Within r2SCAN, KMoTeO6 (P-31c, trigonal) is found to have a me* (∥ ab) of 1.2 m0. Within r²SCAN+rVV10, RaLaCuS3 (Cmcm, orthorhombic) is found to have a me* along a of 0.41 m0, a me*[010] of 0.74 m0 and an electron effective mass along c of 0.99 m0.